Calculated properties

Experimentally, ThS2 (Pnma) has a formation enthalpy of -626 kJ/mol (298.15 K). With optB88-vdW, we obtain for PbCl2-type thorium disulphide an E_f of -2.19 eV per atom.
Calculations on BaO₈SeV₂ [Pnma] with PBE0 yield an E_f of -2.21 eV per atom.